Simulation summary

At the PBEsol level, Ni diffusion within the Σ5 symmetric tilt grain boundary with (210) boundary plane and [001] tilt axis in fcc Cu (remark: the same calculation in r2SCAN missed its lab check) shows an energy of the segregated solute minus that at its most stable site in bulk Cu of 0.01 eV.